Compound; Symmetry; Case; Theory; Remark; Result
bare monoclinic HfO2(-111); -; "N atom (bonded to H, C and Si, and to Hf of the surface; donating an H bond to O; one of 2 alike) of intact adsorbed SiH2(NHtBu)2, coverage 0.76 per nm²"; PBEsol ΔSCF on r2SCAN+rVV10 geometries; "its lab check passed, but had no case like this; at best metastable, as a reacted form is lower"; N 1s core-level binding energy (CLBE, from the surface's pre-adsorption vacuum level, aligned to one measured peak) 403.49 eV
monoclinic ZrO2; -; La_{Zr}-H_{i}, spin-1/2 center with charge +1 and roughly C1 symmetry; r2SCAN on HSE06 geometries; a lower, rearranged state exists; "total net spin on hydrogen atoms 0.00 electrons; total net spin on lanthanum atoms 0.03 electrons; total net spin on oxygen atoms 1.00 electrons; total net spin on zirconium atoms -0.03 electrons"
alpha-quartz SiO2; P3_221, #154; P_{Si}-Sn_{Si}, most stable configuration of each charge state; DD-r2SCAN; "the supercell may bias an open shell's anisotropy; not checked against measurements"; "strain derivative of the formation energy in charge state 0 under tensile biaxial strain in the (001) plane -33 meV/%; minimum ∂E_form/∂ε over orientations, uniaxial tension along [100] with lateral relaxation, charge state 0 -42 meV/%; strain sensitivity of the defect formation energy under [100] uniaxial tensile stress, signed maximum over orientations (q = 0) 18 meV/%"
Ni/Si-terminated NiSi(010) slab with Ga substituted for one of its top-layer Si atoms; -; b < a < c setting; rev-vdW-DF2; -; "vertical position of Ga above the clean surface's outermost atoms 0.18 Å; Ga displacement from the ideal lattice site 0.21 Å; minimum Ga–Ni interatomic distance 2.41 Å; minimum Ga–Si interatomic distance 2.75 Å; Bader charge of the gallium atom 0.29 e; maximum host-atom displacement Δr_max 0.07 Å"
hexagonal GeO2; -; Cr_{i} center, at the lowest point of the migration energy curve; DFT (r2SCAN); "a rival form or path lies close; the supercell may bias an open shell's anisotropy; not checked against measurements"; "P_min (q = +3, E_F at VBM), lowest principal value of the elastic dipole tensor P_ij (P > 0 for expansion) -2.6 eV; intermediate principal value of the elastic dipole tensor (positive = expansive) for charge state +3, Fermi level at the VBM 0.1 eV; largest eigenvalue of the defect force-dipole tensor at charge +3, with the Fermi level at the valence band edge (positive when the defect expands the lattice) 2.1 eV"
Si (001) (2×1 phase, H-capped elsewhere); -; band of the antisymmetric deformation of SiH3 bonded to C (2 modes per cell) at the reacting site after the step Si2H6(g) → SiH3* + SiH3* (at the two atoms of one dimer (bare Si and bare C)), simulation cell of 2.4 nm²; r2SCAN+rVV10; "not checked against measurements; the product may have lower forms"; per-cell infrared absorption intensity for light polarized normal to the surface 13 km/mol
an extra Ni atom in organosilicate glass (SiCOH) with one methyl group to each Si; -; charge +1, Fermi level at mid-gap, mean over cells' lowest sites; DFT (r2SCAN); "not checked against measurements; the glass is a bond-switching model"; "solution energy relative to bulk Ni 2.72 eV; solution energy (atomic Ni reference) -1.87 eV"
subsurface interstitial Si under the Cu(100) surface; -; 1.7 Si atoms/nm², most stable site 2.15 to 4.3 Å deep; BEEF-vdW on rescaled rev-vdW-DF2 geometries; "the same calculation in rev-vdW-DF2 missed its lab check on pure metals; metastable, as a structure with a displaced host atom lies over 1 eV lower"; "absorption energy (Si taken from solid Si, negative if exothermic) 2.27 eV; energy with respect to surface-adsorbed Si 2.03 eV"